Crystal & Symmetry & Case & Method & Remark & Result \\
\hline
monoclinic Sr3Si2As4 & C2/c, monoclinic & Ge_{As}, 8f (0.25, 0.2, 0.28) & hybrid DFT (HSE06) & further charges may be stable & E(0/−) - E_VBM 0.75 eV; E_CBM - E(0/−) 0.74 eV \\
Rb8ThO6 & R-3 & - & r2SCAN+rVV10 & - & calculated Eg 2.2 eV \\
(001) orthorhombic Bi2FeSbO8 surface & Cmmm, orthorhombic & terminated by half a layer of FeO2, with Bi beneath & DFT (r2SCAN) & - & direction-averaged surface stress (tensile positive) 0.4 N/m \\
(010) orthorhombic calcium metaplumbate surface & - & CaO-terminated, with O beneath, from the bulk band edges & DFT (r2SCAN) & - & IP 5.3 eV \\
(100) orthorhombic ScFeSi surface & Pnma, orthorhombic & Sc-terminated, with Fe beneath & DFT (r2SCAN) & - & atom-projected moment m of the Fe atoms closest to the surface 2.10 μB \\
La2SiO4Se & Pbcm & Si vacancy, in the growth that favours it most & r2SCAN with HSE06 band edges & further charges may be stable & ΔHf (EF = E_VBM + Eg/2) -2.54 eV \\
(100) tetragonal La5Cu5O13 surface & P4/m, tetragonal & terminated by half a layer of La, with CuO beneath & DFT (r2SCAN) & - & displacement of surface lanthanum atoms away from the middle of the slab -0.45 angstrom \\
(111) monoclinic Zn4(P2S6)3 surface & C2/m, monoclinic & terminated by half a layer of S, with S (out of ZnS), Zn (out of ZnS), PS, half a layer of S and S beneath & r2SCAN+rVV10 & - & calculated electronic band gap of the surface 1.97 eV \\